DFT results

substitutional Co on Cu sites at the (101)[010] symmetric tilt grain boundary of θ-phase CuAl2, Γ = 1/0.92 atoms/nm² / DFT (r2SCAN) (remark: not checked against measurements; a lower structure of the clean boundary exists) / lowest segregation energy, referenced to a substitutional site in bulk CuAl2 (negative values favour segregation) -0.20 eV